Simulation summary

1. ordered Sc0.25In0.5Al0.25N (R3m), (0001) plane strained biaxially by +1%: rev-vdW-DF2 computed band gap 1.6 eV
2. Zn3Al (P-6m2): HISS density of states within about 0.2 eV of the Fermi level 0.299 states/eV per atom
3. ordered Sn0.2Ge0.6Si0.2 (Imm2): DFT-LDA density of states within about 0.2 eV of the Fermi level 0.043 states/eV per atom
4. MoRuIrSi3 (Pmm2): BEEF-vdW volume 16 Å³ per atom
5. ZnLa3O (Pm-3m), on the lattice of MgLa3O: vdW-DF2 (remark: without LO-TO splitting) top optical phonon 292 cm⁻¹
6. HfS2BrCl (P1): HSE06+D3 computed band gap 2.6 eV
7. ordered Hf0.5Zr0.5PtSe2Te2 (Cm): rVV10 density of states within about 0.4 eV of the Fermi level 0.263 states/eV per atom, shear modulus (Hill average) 23.47 GPa, Young's modulus (Hill average) 58.64 GPa, highest zone-centre vibration of the computed cell 210.4 cm⁻¹, energy of mixing from HfPtSe2Te2 and ZrPtSe2Te2 in the P3m1 structure -0.079 meV/atom, Poisson's ratio (Hill average) 0.249
8. Al2Se2Te (I41md), uniaxial [100] strain of -3%: HLE17 computed smallest direct gap 3.050 eV